Computed values

TaNb3N4O4 (Cm) by GGA-PBEsol -> conduction-band effective mass 0.86 m₀
Sc$_{4}$InGa$_{2}$AlN$_{8}$ (Cm) by WC -> conduction-band effective mass 0.39 m₀
ordered CsBr$_{0.75}$Cl$_{0.25}$ (Im-3m) by revPBE -> conduction-band effective mass 0.32 m₀
BiSbSeTe$_{2}$ (R3m), 2D sheet, 2 layers by PBE+D3(BJ) -> conduction-band effective mass 0.09 m₀
Al2B4P5N (C222) by r²SCAN (remark: doubtful) -> conduction-band effective mass 0.36 m₀
Hf2ZrS2Se4 (Cm), sheet, 2 layers by rVV10 (remark: doubtful) -> conduction-band effective mass 0.42 m₀
AgAlSSe (Cc) by LDA -> conduction-band effective mass 0.18 m₀
Y2AlInN4 (Pmm2) by GGA-PBE -> conduction-band effective mass 0.48 m₀